DFT results

Al(CH3)2Cl adsorbed on Al/Co-terminated CoAl(110) precovered with 3.3 PF3 per nm², 0.91 nm² cell / r2SCAN+rVV10//rev-vdW-DF2 (remark: the same calculation in rev-vdW-DF2 missed its lab check on clean surfaces; an adsorbate has partly split; the slab's lower magnetic state isn't used) / Ead (negative = bound): -1.66 eV
gallium phosphide (GaP), (H_i + O_P) complex, charge 0, C3v symmetry, local vibrational mode: the 3rd highest of 4, shared by the defect's O and H, 2-fold degenerate / PBEsol at r2SCAN's lattice (remark: the cell may be too small) / vibrational wavenumber in the harmonic approximation using a cell with 64 sites and a single k point: 422 cm-1
α-quartz SiO2 in P3221, Os on Si's site, charge -1, spin 3/2, about C2 symmetry, nucleus: O with 1 Si at 1.60 Å and 1 Os at 1.94 Å, 1.94 Å from the atom with the most spin, mean of 2 alike / r2SCAN on HSE06 geometries (remark: in a test radical the isotropic part was over 25% off the all-electron value) / isotropic ¹⁷O HFCC: -5.06 MHz / anisotropic ¹⁷O hyperfine coupling constant b (A∥ = a + 2b): 4.69 MHz
amorphous HfO2 on an amorphous InGaZnO4 substrate, added Hf atom (bonded to 6 O at 1.95 to 2.24 Å; 2.9 Å into the amorphous InGaZnO4 from the interface) at Hf on Ga's site with added H (charge +2; 2.3 Å into the amorphous InGaZnO4 from the interface) in a stack / HSE06 (remark: one small model of the interface; includes a wider rearrangement of the stack) / ground-state IAO charge of Hf: 1.55 e